{"formula": "neutral complex [AuI(H2O)] in water", "case": "linear coordination, spin singlet", "xc": "B3LYP-D4/C-PCM with 12 explicit outer waters", "average bond distance r(Au–I) [angstrom]": 2.579, "average gold–water bond length [angstrom]": 2.128, "number of H-bonds donated to outer-shell waters": 2, "number of hydrogen bonds donated to the solute by outer-shell water molecules": 1}